Calculated properties

r2SCAN+rVV10, from the optical spectrum run on Sn₂SbO₆ (space group #136) finished: ħω_p (Drude) = 2.68 eV
r2SCAN, from the optical spectrum run on PtTe (space group R-3m) finished: ħω_p (Drude) = 6.20 eV
r2SCAN+rVV10, from the optical spectrum run on PtTe4 (space group R-3m) finished: ħω_p (Drude) = 7.99 eV
PBEsol, from the optical spectrum run on CaN₄ (space group #62), wavelength: 532, thickness: 10 finished: ħω_p (Drude) = 2.13 eV
r2SCAN, from the optical spectrum run on Ti₂MgO₄ (space group #160), wavelength: 633, thickness: 10 finished: ħω_p (Drude) = 0.93 eV
r2SCAN, from the optical spectrum run on Ta₃SiN₄ (space group #221) finished: ħω_p (Drude) = 8.97 eV
r2SCAN+rVV10, from the optical spectrum run on Pt₃S₂ (space group #71) finished: ħω_p (Drude) = 4.15 eV
r2SCAN+rVV10, from the optical spectrum run on NdPrTe₂ (space group #164) finished: ħω_p (Drude) = 3.36 eV
r2SCAN, from the optical spectrum run on LaNb3O8 (space group Amm2) finished: ħω_p (Drude) = 3.30 eV
r2SCAN, from the optical spectrum run on Sn₅BaCs₁₂I₁₂ (space group #156), wavelength: 555, thickness: 200 finished: ħω_p (Drude) = 2.03 eV
r2SCAN, from the optical spectrum run on cubic perovskite FeSrO₃ finished: ħω_p (Drude) = 3.73 eV
r2SCAN, from the optical spectrum run on AgCu₇ (space group #47) finished: ħω_p (Drude) = 8.58 eV
r2SCAN, from the optical spectrum run on Cu₄TlS₃ (space group #123) finished: ħω_p (Drude) = 2.22 eV
r2SCAN, from the optical spectrum run on Na₅As₃ (space group #123) finished: ħω_p (Drude) = 5.57 eV
r2SCAN+rVV10, from the optical spectrum run on ThTe₂S (space group #63) finished: ħω_p (Drude) = 5.57 eV
r2SCAN, from the optical spectrum run on fluorite-type CoSi₂ finished: ħω_p (Drude) = 6.56 eV [measured: plasma energy 5.8 eV (optical)]